{"compound": "subsurface interstitial O under the Ti(0001) surface", "system": "1.9 O atoms/nm², most stable site up to 2.15 Å deep", "method": "rev-vdW-DF2", "remark": "this method missed its lab check on pure metals; magnetic, but relaxed without spin", "absorption energy E_abs (O from gaseous H2O minus H2, negative values exothermic) [eV]": -2.95, "energy referenced to oxygen adsorbed on the surface [eV]": 0.71}
{"compound": "α-cristobalite SiO2(101) with 4.9 single silanols per nm²", "system": "band of the rock of CH3 bonded to C (mixed with the C-O stretch of O bonded to Al and C; the 2nd highest in wavenumber of 3 such; one mode per cell) at the reacting site after the step O-SiMe3* + AlMe2(OiPr) → O-AlMe(OiPr)* + SiMe4 (earlier: SiMe3(NMe2) binds at O-H and loses NMe2 as HNMe2), 1.6 nm² cell", "method": "r2SCAN+rVV10", "remark": "such values missed their lab check in r2SCAN+rVV10; the product may have lower forms", "band position (harmonic approximation) [cm^-1]": 1141}
{"compound": "palladium silicide", "space_group": "P-62m", "system": "solute Be atoms, chemical potentials bounded by the elemental phases or spontaneous vacancy formation, competing compounds not considered", "method": "r2SCAN", "remark": "this method missed its lab check; this route is in doubt", "activation energy for Pd-vacancy-mediated diffusion at equilibrium under Pd-rich conditions, referenced to the most stable site [eV]": 4.90, "Si-rich equilibrium activation enthalpy of diffusion via V_Pd, with its most stable site as the zero of energy [eV]": 1.60}
{"compound": "La_Hf point defect close to the interface of amorphous HfO2 on amorphous SiO2", "system": "distance to interface 2 = 0.4 Å, in a-SiO2, O coordination number 7", "method": "r2SCAN", "remark": "one site in one model; shallow levels aren't counted", "charge state stable throughout the band gap of amorphous HfO2 [e]": -1}
{"compound": "B1 lead selenide", "system": "W(Pb)", "method": "r2SCAN+rVV10", "r_min(W–Se), charge state q = +4 [Å]": 2.53, "distance of the W atom from the lattice site, charge +4 [Å]": 0.02, "r_min(W–Se), charge state q = +3 [Å]": 2.58, "distance of the W atom from the lattice site, charge +3 [Å]": 0.06, "r_min(W–Se), charge state q = +2 [Å]": 2.61, "distance of the W atom from the lattice site, charge +2 [Å]": 0.05}
{"compound": "reaction Ti(CH3CH(CH3)O)4* → Ti(CH3CH(CH3)O)3(CH3C(CH3)O)* + H* on Si-terminated C54-TiSi2(111) precovered with 7.7 CH3 per nm²", "system": "1.82 nm² of surface per periodic cell", "method": "harmonic transition-state theory on rev-vdW-DF2", "remark": "this method missed its lab check on clean surfaces' barriers; the surface itself rearranges; a lower path may have been missed; may be too fast, as any rise to the separated fragments isn't counted", "log10(s_r) at 300 °C, with s_r the reactive sticking coefficient without blocking by the layer": -16.9}
{"compound": "MoO2Cl2(ads) on diamond(111) with one C–H bond per topmost C atom", "system": "undissociated, 1.14 molecules/nm²", "method": "r2SCAN+rVV10", "remark": "the gap nearly closes, so it's sensitive to the cell and method", "shortest nonbonded Mo···H distance between adsorbate Mo and surface H [Å]": 3.17, "largest adsorption-induced change in Mo-Cl bond length [Å]": 0.011, "largest adsorption-induced change in Mo-O bond length [Å]": 0.009}
{"compound": "amorphous GaZnO_x (Ga/Zn = 5/1)", "system": "Ga atom (bonded to 4 O; 3.91 Å from the defect) (the higher in coupling of 2 such) at interstitial H (charge -1; as H on metal; nearest metals Ga at 1.6 Å, Ga at 1.7 Å, Ga at 2.8 Å, Ga at 3.0 Å and Ga at 3.1 Å)", "method": "HSE06 on r2SCAN geometries", "remark": "such values missed their lab check; a learned potential made the glass; usually not the lowest form at this charge", "⁷¹Ga quadrupole coupling constant (C_Q) [MHz]": 24.3}
{"compound": "dimolybdenum carbide", "space_group": "Pbcn", "system": "Si(Mo), chemical potentials bounded by the elemental phases or spontaneous vacancy formation, competing compounds not considered", "method": "optB86b-vdW on r2SCAN geometries", "remark": "not checked against measurements", "heat of solution of bulk silicon at the Mo-rich limit [eV]": 1.90, "heat of solution of bulk silicon at the C-rich limit [eV]": 1.62}
{"compound": "monoclinic zirconia", "space_group": "P21/c", "system": "nearest-neighbor Al(Zr)–F(O) pair, charge +1, spin 1/2, on the O site with 3 Zr at a mean 2.09 Å, about C1 symmetry, nucleus: O with 1 Al at 1.93 Å and 3 Zr at 2.24 to 2.77 Å, 2.38 Å from the atom with the most spin", "method": "r2SCAN on HSE06 geometries", "remark": "a lower, rearranged state exists; in a test radical the isotropic part was over 25% off the all-electron value", "Fermi contact hyperfine coupling a_iso of ¹⁷O [MHz]": -42.3, "A_dip(¹⁷O) (A∥ = A_iso + 2A_dip) [MHz]": -35.0}
{"compound": "an extra Bi atom in amorphous Ta75Si25", "system": "relaxed from the largest voids, mean over sites", "method": "RPBE on r2SCAN geometries", "remark": "the same calculation in r2SCAN missed its lab check; a learned potential made the glass; some hops end in hardly any well; single hops understate the barrier to diffusion", "smallest single-jump activation barrier [eV]": 2.00, "transition-state solution energy for the easiest hop, relative to bulk bismuth [eV]": 4.92}
{"compound": "amorphous In-Ga-Zn-O (In:Ga:Zn = 3:1:1)", "system": "O atom (bonded to 2 In and 2 Zn; 3.38 Å from the defect) at an O vacancy with one H 3.9 Å away (charge -1; as H on metal; the missing O was bonded to 2 In and 1 Zn; the metals nearest to the vacant site are Ga at 1.1 Å, Zn at 1.8 Å, Zn at 2.0 Å, In at 3.3 Å and Zn at 3.4 Å)", "method": "r2SCAN", "remark": "such values missed their lab check; a learned potential made the glass; it may ionize in a larger cell; metals trap two of the electrons, and in HSE06 such forms are almost never as stable as charge +1", "¹⁷O quadrupole coupling C_Q (eQV_zz/h) [MHz]": 2.58, "η (EFG)": 0.60}
{"compound": "amorphous InGaO_x (In/Ga = 2/1)", "system": "In atom (bonded to 5 O; 3.53 Å from the defect) at an O vacancy (charge +2; the missing O was bonded to 1 In and 2 Ga; nearest metals Ga at 2.1 Å, Ga at 2.2 Å, In at 2.3 Å, Ga at 3.2 Å and In at 3.5 Å)", "method": "r2SCAN", "remark": "such values missed their lab check, which had only other elements; a learned potential made the glass", "¹¹⁵In quadrupole coupling C_Q (eQV_zz/h) [MHz]": 301, "η (EFG)": 0.32}
{"compound": "diamond-cubic germanium", "space_group": "Fd-3m", "system": "Pd(Ge), total magnetic moment 0 μB for q = 0 and 1 μB for q = -1", "method": "HSE06", "remark": "the spin is unsure", "configuration coordinate displacement ΔQ for the 0/-1 transition [amu^½ Å]": 5.90, "peak atomic displacement for the 0/-1 charge-state pair [Å]": 0.22}
{"compound": "pristine molybdenum (110) substrate", "system": "Mo atom (bonded to 4 N, and to 3 Mo of the surface) of intact adsorbed Mo(NMe2)4, coverage 0.89 × 10¹⁴ cm⁻²", "method": "PBEsol ΔSCF on r2SCAN+rVV10 geometries", "remark": "not checked against measurements; partly dissociated, with a bond stretched by over 18%; less sure for a transition metal in a compound", "core-level Mo 3d5/2 binding-energy shift (relative to Mo bonded to 4 N in gaseous Mo(NMe2)4, after adding the adsorbate-free surface's work function) [eV]": -0.31}
{"compound": "2H-WS2 (space group P63/mmc) doped with 2.3×10²¹ cm⁻³ tellurium occupying 6.25% of the sulfur sites", "system": "bulk layered compound, periodic impurities in the neutral charge state, lattice vectors from r2SCAN+rVV10 before doping, SOC off", "method": "LAK on r2SCAN+rVV10 geometries", "remark": "not checked against measurements", "ΔE_C on doping, lowest sublevel of the split edge [eV]": -0.100, "spectral weight (split conduction band edge, lowest level) [%]": 48, "conduction band edge shift ΔE_c on doping (second-lowest split level) [eV]": -0.027, "spectral weight carried by the second-lowest level arising from the conduction-band-edge splitting [%]": 29, "doping-induced shift of the third-lowest CBM sublevel [eV]": 0.028, "spectral weight of the third-lowest component of the split conduction band edge [%]": 18}
{"compound": "C at the (11-23)[1-100] symmetric tilt grain boundary in hcp Ru", "system": "substituting for Ru 0.3 Å from the boundary plane, one solute atom per 0.83 nm²", "method": "r2SCAN", "remark": "this method missed its lab check", "E_seg relative to an interstitial site in bulk Ru (negative if bound) [eV]": 0.23}
{"compound": "wurtzite GaN with Be on 16.7% of the cation sites and Ge on 16.7% of the cation sites", "system": "stress-free, one quasi-random Ga32Be8Ge8N48 cell", "method": "PBEsol", "remark": "the same calculation in r2SCAN+rVV10 missed its lab check", "ε_xx^∞ (x ⊥ c)": 5.78, "out-of-plane optical dielectric constant (parallel to c)": 6.00}
{"compound": "pristine (110) facet of Ta", "system": "ordered monolayer of the carboxylic acid C5H10O2 (R-COOH → RCOO* + ½ H2, R = butyl), grafting density 3.72 molecules/nm², 2 per simulation cell", "method": "rev-vdW-DF2", "remark": "this kind of calculation missed its lab check; such changes were mostly too negative; a carboxylate has bent over, and binds through its carbon too", "change in work function after coating (Δφ) [eV]": -1.35}
{"compound": "hydroxylated β-Ga2O3(010), with 5.8 terminal OH and 5.8 bridging OH per nm²", "system": "O atom (in HO2; bonded to O, and to Ga of the surface; accepting an H bond from O) of the adsorbed product of the step OH* + H2O2 → OOH* + H2O, coverage 0.73 per nm²", "method": "r2SCAN ΔSCF on r2SCAN+rVV10 geometries", "remark": "its lab check passed, but had no case like this; the product may have lower forms", "initial-state contribution to the O 1s core-level shift relative to the substrate peak [eV]": 0.99}
{"compound": "amorphous GaZnO_x (Ga/Zn = 2/1)", "system": "hydroxyl's O at an O vacancy holding two H (charge +2)", "method": "HSE06 ΔSCF on r2SCAN geometries", "remark": "a learned potential made the glass; without the cell's charged background, about 0.2 eV higher per unit of positive charge; some sites include a lasting rearrangement of the glass", "avg. ΔBE(O 1s) (8 sites, vs. mean O BE of the defect-free film) [eV]": 1.82, "XPS binding-energy shift of O 1s from the oxygen average in the defect-free film (lowest value among 8 sites) [eV]": 0.66, "E_b(O 1s, highest of 8 sites) − E_b(O 1s, defect-free film mean) [eV]": 2.22}
{"compound": "diamond cubic silicon", "system": "nearest-neighbor Se(Si)–Te(Si) pair, lowest formation energy configuration for each q", "method": "DD-r2SCAN", "Ω_rel at q = 0 [Å³]": 15.8, "slope of the defect formation energy versus biaxial strain in the (001) plane (tensile positive) for charge state 0 [meV/%]": -123, "dE_f/dε for uniaxial stress ∥ [110] (ε > 0 in tension, q = 0, min. over orientations) [meV/%]": -67, "dE_f/dε for uniaxial stress ∥ [110] (ε > 0 in tension, q = 0, max. over orientations) [meV/%]": -48}
{"compound": "W vacancy near the amorphous Al2O3/monolayer WSe2 interface", "system": "monolayer WSe2 side of interface 2, 3.2 Å in, site with 6 Se neighbours", "method": "HSE06+D3(BJ)", "remark": "one site in one model; the carrier is trapped on other atoms nearby", "net magnetic moment (spin only) in charge state -1 [Bohr magnetons]": 1, "d(Se–Se), shortest across the vacancy in the -1 charge state [Å]": 3.20, "largest atomic Hirshfeld spin population, on W, charge state -1 [Bohr magnetons]": 0.27}
{"compound": "amorphous InGaO_x (In/Ga = 1/1)", "system": "O atom (bonded to 1 In and 2 Ga; 2.65 Å from the defect) at interstitial H (charge -1; as a hydroxyl; nearest metals Ga at 2.3 Å, Ga at 2.6 Å, In at 2.6 Å, In at 2.9 Å and Ga at 3.1 Å)", "method": "LAK on r2SCAN geometries", "remark": "such values missed their lab check; a learned potential made the glass; metals trap two of the electrons, and in HSE06 such forms are almost never as stable as charge +1; includes a lasting rearrangement of the glass", "¹⁷O quadrupole coupling C_Q (eQV_zz/h) [MHz]": 4.64}